Simulation summary

DD-PBE0 on HSE06 geometries run on hexagonal lanthanum oxide, O-site F adjacent to La-site Si, charge +1, spin 1/2, on the O site with 6 La at a mean 2.73 Å, about C1 symmetry, nucleus: La with 7 O at 2.32 to 2.88 Å, 3.76 Å from the atom with the most spin (remark: hardly checked against measurements for such a metal; this charge is never the stable one; the cell is far too small for this state; the orbital term is left out, and may be large; the isotropic part lacks core polarization) finished: A_iso(¹³⁹La) = 62.5 MHz, b(¹³⁹La) (A∥ = a_iso + 2b) = 4.98 MHz